- olivine-type NaYGeO4, at 600 K: r2SCAN third- to second-order force ratio F_3/F_2 in percent at classical thermal displacements 22, 4ph percentage of the scattering rate of heat-carrying modes 11, percentage contribution of tunneling to thermal conductivity 20
- SrMn2(P2O7)2 (P-1), at 600 K: r2SCAN+U third- to second-order force ratio F_3/F_2 in percent at classical thermal displacements 19, 4ph percentage of the scattering rate of heat-carrying modes 26, percentage contribution of tunneling to thermal conductivity 39